Calculated properties

formula; symmetry; case; theory; remark; result
monoclinic zirconium oxide; P21/c, #14; Te-on-O substitution, 3-fold Zr-coordinated O site, mean distance 2.09 Å, total magnetic moment 0 μB for q = +2 and 1 μB for q = +1, metastable configuration for q = +1; HISS; "it has rearranged away from the named sites; one charge is never the lowest (negative U); the host also self-traps holes; such values missed their lab check"; emission linewidth at 0 K for hole capture by the +1 charge state 0.53 eV
gas-phase dissociation CuH(dmap)⁻ → CuH⁻ + dmap; -; dmap: 1-dimethylamino-2-propoxo; ωB97M-V//ωB97X-D3(BJ); not checked against measurements; E_diss at 0 K 4.07 eV
Si(110) slab with one H adsorbed on each Si atom of the top layer; -; reaction Si-H* + MoO2Cl2 → Si-MoO2Cl* + HCl, 1.25 nm² supercell, gas pressure 10 Pa; transition-state theory on r²SCAN+rVV10; "this method missed its lab check on sticking probabilities; a higher saddle may lie on the way; a spin crossing wasn't calculated; from a constrained structure, not a true saddle; with estimated vibrations"; "Arrhenius Ea of the reaction from the adsorbed state at 250 °C 0.87 eV; log10 of the prefactor of the reaction from the adsorbed state in s⁻¹ at 250 °C 11.8; decadic logarithm of the rate coefficient in s⁻¹ for reaction out of the adsorbed state at 250 °C 3.4; log10 γ (γ = reaction probability per collision) at 250 °C -10.6"
zinc-blende Si0.5Ge0.5; F-43m, #216; interstitial vanadium, chemically ordered alloy, total spin moment of 2 μ_B in the +1 charge state and 1 μ_B in the 0 charge state, with the +1 state in a metastable geometry; HSE06; "a lower electronic state was found; the spin is unsure"; "(+1/0) donor level above the valence band 0.91 eV; (+1/0) donor level below the conduction band 0.18 eV"
a-Si3N4 with 4.3 NH2/nm² and 4.3 NH/nm²; -; "reaction C6H5S* + H* → PhSH at a full inhibitor layer of benzenethiol (bound by PhSH + NH2* → C6H5S* + NH3; 3.4 per nm²), 1.16 nm² of surface per supercell"; optB88-vdW//r²SCAN+rVV10; "r2SCAN+rVV10 missed its lab check on layers' densities and losses; its edge-sharing tetrahedra may be unusually reactive; one patch of a glass that a learned potential made; the slab has a lower form"; "energy of reaction to the adsorbed products 2.79 eV; reaction energy ΔE, products fully separated 3.80 eV; product desorption energy 1.01 eV"
rutile TiO2 codoped with 1 Ba_Ti and 2 Ta_Ti per 8 f.u.; -; stress-free monoclinic cell (Cm), most stable ordering examined, axes of the rutile prototype with a ≤ b, constant-strain values for one domain at 0 K; LDA; "the same calculation in r2SCAN+rVV10 missed its lab check; the rutile cell is probably only metastable; the rutile cell is partly reconstructed; undoped rutile TiO2 comes out much too soft"; "average static dielectric constant 25.1; static k-value in the a direction 23.4; static permittivity in the b direction 23.4; c-axis static κ 28.5"
one CH4 molecule on free-standing monolayer h-BN with a ten-atom hole (two fused rings) whose 8 rim atoms each carry one H; -; transition state for passage through the defect, whose two faces differ after relaxation, one taken as the upper; r²SCAN+rVV10; -; "longest C-H bond length in the molecule 1.092 Å; guest-induced pore widening (mean lateral shift of the nearest atoms away from the guest) 0.12 Å; maximum atomic displacement Δr_max within the membrane 1.51 Å; energy cost of deforming the sheet 0.27 eV; net magnetic moment 0.00 μ_B"
Si2N2O; Cmc21; N on O's site, charge 0, spin 1/2, about Cs symmetry, nucleus: N with 3 Si at 1.72 Å, 2.65 Å from the atom with the most spin, mean of 2 alike; r²SCAN on HSE06 geometries; in a test radical the isotropic part was over 25% off the all-electron value; "a_iso(¹⁴N) 9.79 MHz; dipolar hyperfine coupling T of ¹⁴N (A∥ = A_iso + 2T) 3.49 MHz"
cubic yttrium(III) oxide; Ia-3, #206; interstitial Ti; r²SCAN; this charge state isn't settled; "Ti–O nearest-neighbour bond length for charge -1 2.20 Å; Ti–O nearest-neighbour bond length for charge -2 2.20 Å; Ti–O nearest-neighbour bond length for charge -3 2.18 Å"
tetragonal (P42/nmc) Hf0.5Zr0.5O2 with Si on 12.5% of the cation sites; -; stress-free, one quasi-random Hf14Zr14Si4O64 cell; r²SCAN+rVV10; the tetragonal cell is distorted, and is tetragonal only on average; "Q_Bader(Si), mean 3.31 e; Q_Bader(Hf), mean 2.74 e; Q_Bader(Zr), mean 2.70 e; Q_Bader(O), mean -1.40 e"
Ga-doped Ge (Fd-3m, 6.8×10²⁰ cm⁻³, 1.56 at.% substitutional Ga); -; periodic arrangement of neutral dopant atoms, undoped bulk r2SCAN cell dimensions, without spin-orbit coupling, E_CBM evaluated at L; HSE06 on r²SCAN geometries; "this method missed its lab check; the band edge that is followed isn't the host's outermost in this method"; theoretical doping-induced band gap change between the host-like band edges -0.048 eV
heavily silicon-doped GaAs (F-43m, 1.4×10²¹ dopant atoms/cm³ on 6.25% of the arsenic sites); -; neutral dopants on a regular lattice, r2SCAN cell of the dopant-free crystal, SOC off; LAK on r²SCAN geometries; not checked against measurements; "Fermi-surface band velocity as a fraction of the undoped band's, corrected for folding by the dopant superlattice 1.02; spectral weight of the band crossing EF after unfolding 83 %; Si character of the band at the Fermi surface 8.1 %; wavefunction weight of the undoped band on the replaced atom at kF 4.4 %"
AlN(0001), with NH2 on three in four of the top Al atoms and NH3 on the rest; -; reaction N-H* + Mo(C6H6)2 → N-Mo(C6H6)(C6H6·H)*, 1.00 nm² cell, gas at 10 Pa; transition-state theory on HSE06-D3(BJ)//r²SCAN+rVV10; "r2SCAN+rVV10 missed its lab check on sticking probabilities; a lower path may exist; a structure isn't fully relaxed; an upper limit; other bonds change too; the polar slab has an unscreened field; the product can fall back, so it assumes a further step that takes 1 s; with estimated vibrations"; "log10 of the site-normalized net reaction rate in s⁻¹ at 150 °C, with competing channels neglected -37.8; log10 of the site-normalized net reaction rate in s⁻¹ at 250 °C, with competing channels neglected -31.5; log10 of the site-normalized net reaction rate in s⁻¹ at 350 °C, with competing channels neglected -28.5; log10 of the site-normalized net reaction rate in s⁻¹ at 450 °C, with competing channels neglected -26.4"
interstitial O in amorphous In-Ga-Zn-O with an In:Ga:Zn atomic ratio of 2:3:1; -; site relaxing to a peroxide at q = 0, first O: d(O–Ga) = 1.97 Å, d(O–In) = 2.33, 2.58 Å, second O: d(O–In) = 2.29, 2.43 Å, EF = E_CBM, μ_O = ½E(O2); HSE06; "a learned potential made the glass; not checked against measurements, and a related check on crystals missed; one site in one model"; "energy of formation for charge state 0 1.05 eV; energy of formation for charge state -2 -1.47 eV"
polar orthorhombic (Pca21) ZrO2 with Al on 12.5% of the cation sites and Ta on 12.5% of the cation sites; -; stress-free, Zr24Al4Ta4O64 SQS supercell, one configuration; LDA; "not checked against measurements; uncertain, as one strain is very soft"; "polycrystalline bulk modulus in the Hill approximation 189 GPa; Hill average of the shear modulus, μH 88 GPa"
reaction Ti(CH3CH(CH3)OH)(CH3CH(CH3)O)2(NH)* → Ti(CH3CH(CH3)O)2(NH)* + CH3CH(CH3)OH* on N/Ti-terminated TiN(100); -; -; optB88-vdW//rev-vdW-DF2; this method puts whole depositions too far uphill; energy change of the surface reaction, each species adsorbed on its own 0.50 eV
substitutional hydrogen on an oxygen site, H_O, in amorphous indium gallium zinc oxide (In:Ga:Zn = 2:1:2); -; q = -1, d(H–In) = 1.92 Å, 1.92 Å, d_min(H···O) = 2.52 Å; r²SCAN; "a learned potential made the glass; this method's wavenumbers just missed their lab check"; "wavenumber of the stiffest harmonic H mode 1210 cm-1; H Bader charge -0.47 e"
gaseous MgCp2(NH3); -; -; PBE0-D3(BJ); -; "permanent electric dipole moment 4.63 D; E(HOMO) -5.69 eV; theoretical E_LUMO − E_HOMO 4.90 eV; ZPE 537.7 kJ/mol; S°_298 473 J/(mol K); wavenumber of the strongest IR-active mode in the harmonic approximation 782 cm-1"
amorphous mixed oxide of indium, gallium and zinc in the atomic proportions 10:1:1; -; "In atom (bonded to 6 O; to 5 O without the defect; 3.08 Å from the defect) at interstitial H (charge +1; as a hydroxyl; nearest metals In at 2.5 Å, In at 2.6 Å, Zn at 2.8 Å, In at 3.1 Å and Ga at 3.3 Å)"; r²SCAN; "not checked against measurements; a learned potential made the glass; without the cell's charged background, about 0.2 eV higher per unit of positive charge; with the core hole its sign may differ"; "ΔEB(In 1s, initial state) with respect to the pristine-film In average 0.34 eV; initial-state indium 1s core-electron binding energy minus that of the same atom without the defect -0.04 eV"
amorphous InGaZnO4 (cooled at 270 K/ps); -; O atom (bonded to 1 Ga and 2 Zn at 1.83 to 1.91 Å), defect-free, quenched sample 3; r²SCAN with semicore states; "such values missed their lab check; a learned potential made the glass"; ¹⁷O quadrupole coupling constant (C_Q) 5.18 MHz
Pt6/W(110); -; lowest-energy isomer identified, without surface reaction; GGA-PBEsol; the same calculation in r2SCAN+rVV10 missed its lab check; "−E_form per atom of the adsorbed cluster, relative to isolated adatoms (positive = stable) 0.22 eV; dissociation energy for loss of one atom as an isolated adatom 0.29 eV; E_form per atom (vs. bulk metal) -0.89 eV; dissociation energy into adsorbed 4-atom and 2-atom clusters 0.52 eV; dissociation energy into adsorbed 3-atom and 3-atom clusters 0.54 eV"
amorphous In-Zn oxide (In:Zn = 1:2); -; "O atom (bonded to 2 In and 2 Zn; 3.30 Å from the defect) at interstitial H (charge -1; as H on metal; nearest metals Zn at 1.6 Å, In at 1.9 Å, Zn at 2.7 Å, Zn at 2.8 Å and Zn at 2.8 Å)"; HSE06 on r²SCAN geometries; "such values missed their lab check; a learned potential made the glass; the structure isn't a minimum in HSE06; usually not the lowest form at this charge"; ¹⁷O quadrupole coupling constant (C_Q) 2.92 MHz
[Cu(C2H2N3)2]⁻ anion in water; -; "linear, singlet, ligand bound by 2 ring N; ligand, in any protonation state: 1,2,4-triazole"; ωB97M-V/SMD//B3LYP-D4 with 12 explicit outer waters; -; total outer-water charge (IAO) -0.44 e
bare Co(0001); -; "surface Co atom (bonded to 9 Co, and to 2 F of the adsorbate; 0.1 Å above the adsorbate-free surface's top heavy atom) beside reacted F2 (split into 2 × F (on Co)), coverage 1.19 per nm²"; r²SCAN on r²SCAN+rVV10 geometries; other products may be lower; "ground-state q_Bader(Co) 0.37 e; net Bader charge of the core-ionized cobalt atom, core-hole charge included 0.20 e; m_spin at the Co site (ground state) 2.03 μ_B; Co atomic spin moment (core-hole state) 0.68 μ_B"